orthorhombic ordered TiPtGe0.5Si0.5 [Pmn2_1], +1% uniaxial strain along [010] by DFT (LDA) (remark: doubtful: the average over energy may be far from the value at the Fermi level itself, and can even change the other way) -> density of states within about 0.4 eV of the Fermi energy 0.462 states/eV per atom
tetragonal Mg14CuMnO16 [P4/mmm], -0.8% biaxial strain in the (001) plane by DFT-PBEsol -> density of states within about 0.4 eV of the Fermi energy 0.111 states/eV per atom, DOS spin polarization near EF 44.92 %, largest on-site spin moment 4.030 Bohr magnetons
monoclinic ordered TiSnS2.5Te1.5 [Pm], +2.4% biaxial strain in the (001) plane, other dimensions held by DFT (LDA) -> density of states within about 0.4 eV of the Fermi energy 0.394 states/eV per atom
Fe3Co2Ni7 [P-4m2] by DFT-r2SCAN -> density of states within about 0.4 eV of the Fermi energy 0.508 states/eV per atom, DOS spin polarization near EF -47.28 %, largest on-site spin moment 3.042 Bohr magnetons
Ti3CrMo2N6 [P-6], +1.5% biaxial strain in the (0001) plane by DFT-PBEsol -> density of states within about 0.4 eV of the Fermi energy 0.319 states/eV per atom, DOS spin polarization near EF 23.06 %, largest on-site spin moment 0.598 Bohr magnetons, ΔE vs. the undeformed cell 8.339 meV atom⁻¹, mean in-plane stress σ∥ (positive = tensile) 9.035 GPa
monoclinic ordered Hf0.25Ti0.75Si [P2_1/m] by r2SCAN+rVV10 -> density of states within about 0.4 eV of the Fermi energy 0.358 states/eV per atom
HfTi7N8 [P2/m] by DFT (LDA) -> density of states within about 0.4 eV of the Fermi energy 0.385 states/eV per atom
trigonal Ag5InSbO6 [P312] by DFT-PBEsol -> density of states within about 0.4 eV of the Fermi energy 0.137 states/eV per atom
Cr5Te8 [C2/m], +2% biaxial strain in the (001) plane by DFT (LDA) (remark: doubtful) -> density of states within about 0.4 eV of the Fermi energy 0.492 states/eV per atom
trigonal TaWS4 [P-3m1] by DFT-r2SCAN -> density of states within about 0.4 eV of the Fermi energy 0.312 states/eV per atom
monoclinic MoS2 (molybdenum(IV) sulfide) [P2_1/m] by rev-vdW-DF2 -> density of states within about 0.4 eV of the Fermi energy 0.327 states/eV per atom
alpha-pentatantalum trisilicide [I4/mcm], +0.5% biaxial strain in the (110) plane by DFT-PBEsol -> density of states within about 0.4 eV of the Fermi energy 0.368 states/eV per atom, ΔE vs. the undeformed cell 0.971 meV atom⁻¹, mean in-plane stress σ∥ (positive = tensile) 2.138 GPa
hexagonal TaNbVN3 [P-6m2], P-6m2 order with 14% unlike pairs by DFT-r2SCAN -> density of states within about 0.4 eV of the Fermi energy 0.112 states/eV per atom, energy difference ΔE with respect to the P3m1 ordered configuration -0.343 meV atom⁻¹
orthorhombic Zr3Ti4N7 [Immm] by DFT-r2SCAN -> density of states within about 0.4 eV of the Fermi energy 0.386 states/eV per atom
orthorhombic TiCo2NiSi2 [Pmc2_1], -3% uniaxial strain along [100] by DFT-PBEsol -> density of states within about 0.4 eV of the Fermi energy 0.668 states/eV per atom, ΔE vs. the undeformed cell 4.660 meV atom⁻¹, applied uniaxial stress (σ > 0 for tension) -4.363 GPa
Hf3Nb2Te10 [P-3m1] by DFT-PBE (remark: doubtful: the average over energy may be far from the value at the Fermi level itself, and can even change the other way) -> density of states within about 0.4 eV of the Fermi energy 0.422 states/eV per atom
Fe3N4 [Fd-3m], on the lattice of Fe3O4 by AM05+U -> density of states within about 0.4 eV of the Fermi energy 0.410 states/eV per atom, DOS spin polarization near EF 49.52 %, largest on-site spin moment 3.746 Bohr magnetons
monoclinic HfZr2N3 [C2/c] by DFT-PBEsol -> density of states within about 0.4 eV of the Fermi energy 0.312 states/eV per atom, energy difference ΔE with respect to the Immm ordered configuration 0.002 meV atom⁻¹
HfNbO4 [I41md] by optB86b-vdW -> density of states within about 0.4 eV of the Fermi energy 0.517 states/eV per atom
monoclinic YPd3N2I2 [Cc], -4.5% biaxial strain in the (001) plane by DFT-r2SCAN -> density of states within about 0.4 eV of the Fermi energy 0.390 states/eV per atom
orthorhombic Ta5WC6 [Cmmm] by DFT-PBE -> density of states within about 0.4 eV of the Fermi energy 0.348 states/eV per atom
trigonal Ga6N3P2As [P3m1], -1.2% biaxial strain in the (0001) plane by DFT-r2SCAN -> density of states within about 0.4 eV of the Fermi energy 0.059 states/eV per atom, ΔE vs. the undeformed cell 3.672 meV atom⁻¹, mean in-plane stress σ∥ (positive = tensile) -2.976 GPa
orthorhombic HfTaN [Pmn2_1], Pmn21 order with 50% unlike pairs by LAK -> density of states within about 0.4 eV of the Fermi energy 0.238 states/eV per atom
Si6Ge3CSn2 [Cm], -2.25% biaxial strain in the (001) plane by SCAN -> density of states within about 0.4 eV of the Fermi energy 0.112 states/eV per atom